Calculated properties

amorphous InGaZnO4 generated with a cooling rate of 270 K/ps, O atom (bonded to 2 Ga and 1 Zn; 3.18 Å from the defect) at interstitial H (charge -1; as H on metal; nearest metals Ga at 1.6 Å, Zn at 2.3 Å, Zn at 2.5 Å, In at 3.1 Å and Ga at 3.1 Å) | r²SCAN (remark: such values missed their lab check; a learned potential made the glass; usually not the lowest form at this charge) | ¹⁷O quadrupolar coupling constant C_Q 5.38 MHz | η (EFG) 0.34